Q: What does r2SCAN meta-GGA give for a periodically ordered alloy containing 1 Sc_Ga per 6 Ga lattice sites in GaN (P63mc) (wurtzite structure, neutral Ga5ScN6 cell of symmetry P31m, in shear on (10-10) along [-12-10], other stresses relaxed)?
A: The d(Ga–N) of the most stretched bond at shear strain γ = 0% is 1.982 Å, the d(Ga–N) of the most stretched bond at shear strain γ = 1.4% is 1.986 Å, the d(Ga–N) of the most stretched bond at shear strain γ = 3.5% is 1.993 Å, the d(Ga–N) of the most stretched bond at shear strain γ = 7% is 2.004 Å, the d(Ga–N) of the most stretched bond at shear strain γ = 10.5% is 2.016 Å and the d(Ga–N) of the most stretched bond at shear strain γ = 14% is 2.028 Å.